Computed values

MACE-MPA-0 (machine-learned potential) gives Co11Cu3 (P-6m2) a Hill-averaged shear modulus GH of 76.74 GPa, an aggregate Young's modulus Y (VRH) of 201.3 GPa, an elastic stiffness constant C11 of 301.2 GPa, an elastic stiffness constant C12 of 153.2 GPa, an elastic stiffness constant C13 of 91.22 GPa and an elastic stiffness constant C33 of 333.2 GPa. r2SCAN predicts that the (1 0 0) IrNiSb2Sr surface (P4/nmm) (6.8-Å-thick slab) has an electronic DOS in a window of about ±0.2 eV centered on the Fermi energy of 0.747 states/eV per atom. PBEsol gives a neutral Cu vacancy (VCu) in Cu4Sc3Si4 (C2/m) (33-atom supercell, referenced to the pure elements) a defect formation energy of 1.50 eV. HSE06 gives the (110) surface of BeGeN2 (I-42d) (4.4 Å film) a mean nearest-neighbour distance of 1.687 Å, a film thickness measured between the outermost atomic centers of 3.012 Å and a smallest interatomic separation of 1.608 Å.